Calculated properties

## wurtzite GaN (P63mc), Ge on N's site, charge +1, spin 1, about C3v symmetry, nucleus: Ga with 3 N at 1.90 to 1.92 Å and 1 Ge at 2.35 Å, 2.35 Å from the atom with the most spin, mean of 3 alike
DD-PBE0 on HSE06 geometries results
e²qQ/h for ⁶⁹Ga: 38.7 MHz
site spin magnetisation (Voronoi-cell integration): 0.132 electrons